First-principles data

Crystal & Case & Theory & Remark & Initial-state Zn 1s binding-energy shift (relative to its element's mean in the defect-free film) [eV] & Initial-state Zn 1s binding-energy shift (relative to the same atom without the defect) [eV] \\
\hline
a-GaZnO (Ga:Zn = 1:1) & Zn atom (bonded to 4 O; 3.26 Å from the defect) at interstitial H (charge +1; as a hydroxyl; nearest metals Zn at 2.4 Å, Zn at 2.5 Å, Zn at 2.5 Å, Ga at 3.0 Å and Zn at 3.0 Å) & r2SCAN & not checked against measurements; a learned potential made the glass; without the cell's charged background, about 0.2 eV higher per unit of positive charge; with the core hole its sign may differ & -0.43 & 0.19 \\
amorphous In-Ga-Zn oxide (In:Ga:Zn = 1:1:2) & Zn atom (bonded to 4 O; 3.13 Å from the defect) at interstitial H (charge +1; as a hydroxyl; nearest metals Ga at 2.5 Å, In at 2.6 Å, In at 2.7 Å, Ga at 2.9 Å and Zn at 3.0 Å) & r2SCAN & not checked against measurements; a learned potential made the glass; without the cell's charged background, about 0.2 eV higher per unit of positive charge; with the core hole its sign may differ & -0.21 & -0.05 \\
a-GaZnO (Ga:Zn = 1:5) & Zn atom (with a share of the trapped electrons; neighbours O at 1.89 and 2.11 Å; nearest metal Zn at 2.40 Å; 4.18 Å from the defect) at interstitial H (charge -1; as a hydroxyl; nearest metals Zn at 2.3 Å, Zn at 2.3 Å, Ga at 2.4 Å, Zn at 2.4 Å and Zn at 2.6 Å) & r2SCAN & not checked against measurements; a learned potential made the glass; it may ionize in a larger cell; metals trap two of the electrons, and in HSE06 such forms are almost never as stable as charge +1; without the cell's charged background, about 0.2 eV higher per unit of positive charge; with the core hole its sign may differ & 0.55 & 0.14 \\
amorphous 1:1:4 indium-gallium-zinc oxide & Zn atom (bonded to 4 O; 3.97 Å from the defect) at an O vacancy (charge 0; the missing O was bonded to 1 In and 2 Zn; nearest metals Zn at 1.6 Å, Zn at 1.7 Å, In at 1.8 Å, Zn at 2.8 Å and In at 3.0 Å) & r2SCAN & not checked against measurements; a learned potential made the glass; with the core hole its sign may differ & 0.13 & -0.14 \\
amorphous In-Zn oxide (In:Zn = 2:1) & Zn atom (bonded to 3 O and 1 H; to 4 O without the defect; 1.75 Å from the defect) at interstitial H (charge -1; as H on metal; nearest metals Zn at 1.6 Å, Zn at 1.8 Å, Zn at 2.9 Å, In at 2.9 Å and In at 3.1 Å) & r2SCAN & not checked against measurements; a learned potential made the glass; usually not the lowest form at this charge; without the cell's charged background, about 0.2 eV higher per unit of positive charge; with the core hole its sign may differ & 0.04 & 0.02 \\
amorphous In-Ga-Zn oxide (In:Ga:Zn = 1:3:6) & Zn atom (bonded to 4 O; 3.76 Å from the defect) at an O vacancy holding one H (charge -1; as H on metal; the missing O was bonded to 1 In, 1 Ga and 2 Zn; nearest metals Zn at 1.5 Å, Ga at 1.7 Å, Zn at 2.0 Å, In at 2.6 Å and Ga at 3.5 Å) & r2SCAN & not checked against measurements; a learned potential made the glass; metals trap two of the electrons, and in HSE06 such forms are almost never as stable as charge +1; without the cell's charged background, about 0.2 eV higher per unit of positive charge; with the core hole its sign may differ & -0.14 & -0.06 \\
a-GaZnO (Ga:Zn = 2:1) & Zn atom (bonded to 4 O; 3.54 Å from the defect) at an O vacancy (charge 0; the missing O was bonded to 2 Ga and 1 Zn; nearest metals Ga at 1.6 Å, Zn at 1.8 Å, Ga at 2.3 Å, Ga at 2.5 Å and Zn at 3.4 Å) & r2SCAN & not checked against measurements; a learned potential made the glass; with the core hole its sign may differ & 0.00 & 0.04 \\
amorphous 2:1:3 indium-gallium-zinc oxide & Zn atom (bonded to 5 O; to 4 O without the defect; 2.49 Å from the defect) at interstitial H (charge -1; as a hydroxyl; nearest metals Zn at 2.5 Å, Zn at 2.5 Å, In at 2.7 Å, Ga at 2.7 Å and Zn at 3.2 Å) & r2SCAN & not checked against measurements; a learned potential made the glass; it may ionize in a larger cell; metals trap two of the electrons, and in HSE06 such forms are almost never as stable as charge +1; without the cell's charged background, about 0.2 eV higher per unit of positive charge; with the core hole its sign may differ & -0.36 & -0.07 \\
a-GaZnO (Ga:Zn = 1:2) & Zn atom (bonded to 4 O; 3.95 Å from the defect) at an O vacancy with one H 2.8 Å away (charge -1; as H on metal; the missing O was bonded to 3 Ga; the metals nearest to the vacant site are Ga at 1.5 Å, Ga at 1.6 Å, Ga at 2.5 Å, Zn at 3.3 Å and Zn at 3.7 Å) & r2SCAN & not checked against measurements; a learned potential made the glass; metals trap two of the electrons, and in HSE06 such forms are almost never as stable as charge +1; without the cell's charged background, about 0.2 eV higher per unit of positive charge; with the core hole its sign may differ & 0.38 & -0.16 \\
amorphous 3:1:1 indium-gallium-zinc oxide & Zn atom (with a share of the trapped electrons; neighbours O at 2.07, 2.14, 2.19 and 2.27 Å; nearest metal Zn at 2.73 Å; 1.46 Å from the defect) at an O vacancy (charge 0; the missing O was bonded to 2 In and 2 Zn; nearest metals Zn at 1.4 Å, Zn at 1.5 Å, In at 2.4 Å, In at 2.6 Å and Zn at 3.6 Å) & r2SCAN & not checked against measurements; a learned potential made the glass; with the core hole its sign may differ & 1.04 & 1.09 \\
amorphous In-Zn oxide (In:Zn = 1:5) & Zn atom (bonded to 4 O; 3.94 Å from the defect) at an O vacancy holding two H (charge +2; as one H on metal and a hydroxyl; the missing O was bonded to 2 In and 2 Zn; nearest metals Zn at 1.9 Å, Zn at 1.9 Å, In at 2.6 Å, In at 2.9 Å and Zn at 3.3 Å) & r2SCAN & not checked against measurements; a learned potential made the glass; without the cell's charged background, about 0.2 eV higher per unit of positive charge; with the core hole its sign may differ & 0.06 & -0.12 \\
amorphous 1:2:1 indium-gallium-zinc oxide & Zn atom (bonded to 4 O; 3.48 Å from the defect) at interstitial H (charge -1; as H on metal; nearest metals Zn at 1.6 Å, Zn at 1.8 Å, Zn at 2.9 Å, In at 3.3 Å and Ga at 3.5 Å) & r2SCAN & not checked against measurements; a learned potential made the glass; usually not the lowest form at this charge; includes a lasting rearrangement of the glass; without the cell's charged background, about 0.2 eV higher per unit of positive charge; with the core hole its sign may differ & 0.25 & -0.09 \\
amorphous 5:1:3 indium-gallium-zinc oxide & Zn atom (bonded to 5 O; 2.38 Å from the defect) at interstitial H (charge +1; as a hydroxyl; nearest metals Zn at 2.4 Å, Ga at 2.4 Å, In at 2.4 Å, In at 2.5 Å and Zn at 2.6 Å) & r2SCAN & not checked against measurements; a learned potential made the glass; without the cell's charged background, about 0.2 eV higher per unit of positive charge; with the core hole its sign may differ & 0.31 & 0.35 \\
amorphous In-Ga-Zn oxide (In:Ga:Zn = 3:2:1) & Zn atom (bonded to 5 O; to 4 O without the defect; 2.27 Å from the defect) at interstitial H (charge +1; as a hydroxyl; nearest metals Zn at 2.3 Å, Ga at 2.4 Å, In at 2.6 Å, Ga at 3.0 Å and In at 3.0 Å) & r2SCAN & not checked against measurements; a learned potential made the glass; without the cell's charged background, about 0.2 eV higher per unit of positive charge; with the core hole its sign may differ & 0.05 & 0.20 \\
non-crystalline InGaZnO$_{4}$ formed by cooling at 3 kelvin per picosecond & Zn atom (with a share of the trapped electrons; neighbours O at 2.01, 2.07 and 2.07 Å; nearest metal Ga at 2.40 Å; 1.41 Å from the defect) at an O vacancy with one H 3.6 Å away (charge -1; as H on metal; the missing O was bonded to 2 In and 1 Zn; the metals nearest to the vacant site are Zn at 1.4 Å, Ga at 1.5 Å, In at 2.4 Å, Zn at 2.9 Å and Zn at 3.5 Å) & r2SCAN & not checked against measurements; a learned potential made the glass; metals trap two of the electrons, and in HSE06 such forms are almost never as stable as charge +1; without the cell's charged background, about 0.2 eV higher per unit of positive charge; with the core hole its sign may differ & 0.53 & 0.44 \\
a-InZnO (In:Zn = 1:1) & Zn atom (bonded to 4 O; 2.22 Å from the defect) at an O vacancy (charge +2; the missing O was bonded to 2 In and 2 Zn; nearest metals Zn at 2.1 Å, Zn at 2.2 Å, In at 2.3 Å, In at 2.8 Å and In at 3.3 Å) & r2SCAN & not checked against measurements; a learned potential made the glass; without the cell's charged background, about 0.2 eV higher per unit of positive charge; with the core hole its sign may differ & 0.72 & 0.64 \\
a-InZnO (In:Zn = 1:3) & Zn atom (bonded to 4 O; 2.74 Å from the defect) at interstitial H (charge +1; as a hydroxyl; nearest metals Zn at 2.2 Å, Zn at 2.3 Å, Zn at 2.5 Å, Zn at 2.7 Å and Zn at 2.7 Å) & r2SCAN & not checked against measurements; a learned potential made the glass; without the cell's charged background, about 0.2 eV higher per unit of positive charge; with the core hole its sign may differ & 0.05 & -0.19 \\
a-InZnO (In:Zn = 1:2) & Zn atom (bonded to 4 O; 3.56 Å from the defect) at an O vacancy (charge +2; the missing O was bonded to 1 In and 3 Zn; nearest metals Zn at 1.9 Å, Zn at 2.3 Å, In at 2.3 Å, Zn at 2.6 Å and Zn at 2.9 Å) & r2SCAN & not checked against measurements; a learned potential made the glass; without the cell's charged background, about 0.2 eV higher per unit of positive charge; with the core hole its sign may differ & -0.01 & 0.19 \\
a-GaZnO (Ga:Zn = 5:1) & Zn atom (bonded to 4 O; 3.53 Å from the defect) at an O vacancy (charge 0; the missing O was bonded to 3 Ga; nearest metals Ga at 1.6 Å, Ga at 1.7 Å, Ga at 2.3 Å, Ga at 3.2 Å and Ga at 3.3 Å) & r2SCAN & not checked against measurements; a learned potential made the glass; includes a lasting rearrangement of the glass; with the core hole its sign may differ & 0.32 & -0.09 \\
amorphous In-Zn oxide (In:Zn = 5:1) & Zn atom (bonded to 4 O; 3.99 Å from the defect) at an O vacancy with one H 3.7 Å away (charge -1; as H on metal; the missing O was bonded to 3 In; the metals nearest to the vacant site are In at 1.9 Å, In at 2.0 Å, In at 2.4 Å, In at 2.7 Å and Zn at 4.0 Å) & r2SCAN & not checked against measurements; a learned potential made the glass; the structure isn't a minimum in HSE06; it may ionize in a larger cell; metals trap two of the electrons, and in HSE06 such forms are almost never as stable as charge +1; without the cell's charged background, about 0.2 eV higher per unit of positive charge; with the core hole its sign may differ & 0.30 & 0.04 \\
amorphous 1:4:1 indium-gallium-zinc oxide & Zn atom (bonded to 5 O; 3.92 Å from the defect) at an O vacancy holding one H (charge -1; as H on metal; the missing O was bonded to 1 In, 2 Ga and 1 Zn; nearest metals Ga at 1.7 Å, Zn at 2.1 Å, In at 2.3 Å, Ga at 2.6 Å and Ga at 3.4 Å) & r2SCAN & not checked against measurements; a learned potential made the glass; metals trap two of the electrons, and in HSE06 such forms are almost never as stable as charge +1; includes a lasting rearrangement of the glass; without the cell's charged background, about 0.2 eV higher per unit of positive charge; with the core hole its sign may differ & -0.20 & 0.01 \\
amorphous 2:3:1 indium-gallium-zinc oxide & Zn atom (bonded to 4 O; 3.53 Å from the defect) at an O vacancy (charge 0; the missing O was bonded to 2 In and 1 Ga; nearest metals Ga at 1.5 Å, In at 1.7 Å, In at 2.5 Å, Ga at 2.8 Å and Zn at 3.1 Å) & r2SCAN & not checked against measurements; a learned potential made the glass; with the core hole its sign may differ & -0.39 & 0.01 \\
amorphous 2:1:2 indium-gallium-zinc oxide & Zn atom (bonded to 4 O; 2.53 Å from the defect) at two interstitial H from a split H2 (charge 0; as one H on metal and a hydroxyl; the metals nearest to either H are In at 1.9 Å, Zn at 2.4 Å, Zn at 2.4 Å, Zn at 2.5 Å and Zn at 2.5 Å) & r2SCAN & not checked against measurements; a learned potential made the glass; with the core hole its sign may differ & -0.03 & -0.04 \\
amorphous 1:3:2 indium-gallium-zinc oxide & Zn atom (bonded to 4 O; 3.52 Å from the defect) at an O vacancy holding one H (charge +1; as H on metal; the missing O was bonded to 2 In and 1 Ga; nearest metals In at 1.9 Å, In at 2.1 Å, Ga at 2.8 Å, Zn at 3.3 Å and Ga at 3.4 Å) & r2SCAN & not checked against measurements; a learned potential made the glass; without the cell's charged background, about 0.2 eV higher per unit of positive charge; with the core hole its sign may differ & -0.20 & 0.05 \\